Simulation summary

formula	space group	functional	result
NbGaSbO₅	C2/c	r2SCAN+rVV10	volume 12.8 A^3/atom
BNO₄ (001) surface	P2₁	r2SCAN+rVV10	surface energy σ 0.11 J m-2